First-principles data

We ran r2SCAN+U on NiY2BaO5 (Immm) (T = 300 K) and found that its frequency below which heat is carried (50%) is 73 cm-1 and its frequency below which heat is carried (90%) is 284 cm-1.
We ran DFT (r2SCAN) on K3ScSb2O6 (P-3m1) (at 300 K) and found that its frequency below which heat is carried (50%) is 64 cm-1 and its frequency below which heat is carried (90%) is 177 cm-1.
We ran DFT (r2SCAN) on PbMgO3 (R3c) (at 300 K) and found that its frequency below which heat is carried (50%) is 58 cm-1 and its frequency below which heat is carried (90%) is 114 cm-1.
When Ta2BaO6 (Pbam) (T = 600 K) is calculated with DFT (r2SCAN), the frequency below which heat is carried (50%) is 100 cm-1 and the frequency below which heat is carried (90%) is 390 cm-1.
When Mo4ErNa5O16 (I4_1/a) (T = 300 K) is calculated with DFT (r2SCAN), the frequency below which heat is carried (50%) is 38 cm-1 and the frequency below which heat is carried (90%) is 127 cm-1.
When TiAsO4F (C2/c) (T = 300 K) is calculated with DFT (r2SCAN), the frequency below which heat is carried (50%) is 70 cm-1 and the frequency below which heat is carried (90%) is 287 cm-1.
When SmNa3Br6 (R-3) (T = 300 K) is calculated with r2SCAN+rVV10, the frequency below which heat is carried (50%) is 25 cm-1 and the frequency below which heat is carried (90%) is 62 cm-1.
We ran DFT (r2SCAN) on SnHfCa2O6 (P2_1/c) (T = 300 K) and found that its frequency below which heat is carried (50%) is 68 cm-1 and its frequency below which heat is carried (90%) is 214 cm-1.